Simulation summary

Task: estimate the G0W0 with spin-orbit coupling result for ScInS₃ in Cmc2₁.
Answer: calculated VBM–CBM gap 3.31 eV

Q: What does r2SCAN+U give for In₂V₂O₇ in Pnma?
A: The D_calc is 6.15 g/cm^3.

Q: What does RPBE give for the (110) face of B2 CuZn (remark: relaxed again to a volume 10% larger than its try's)?
A: The adsorption energy of atomic oxygen at the GGA-RPBE level is 0.692 eV, the adsorption energy of OOH calculated with the RPBE functional is 3.51 eV and the RPBE ΔΔE_ads (O − OOH) is -2.82 eV.

Q: What does r²SCAN give for the (112̄4) face of La₂In in P6̄m2?
A: The vacuum work function is 3.03 eV.